Calculated properties

formula & system & functional & quadrupole coupling eQVzz/h of ⁶⁹Ga [MHz] & field-gradient asymmetry η & net spin on the atom (in its Voronoi cell) [electrons] \\
\hline
monoclinic Ga2O3 & aluminum on the gallium site adjacent to the gallium vacancy (Al_Ga–V_Ga), charge -1, spin 1, on the Ga site with 4 O at a mean 1.84 Å and the Ga site with 4 O at a mean 1.84 Å, about C2h symmetry, nucleus: Ga with 6 O at 1.92 to 2.11 Å, 3.46 Å from the atom with the most spin, mean of 2 alike & HSE06 & 13.1 & 0.11 & -0.001 \\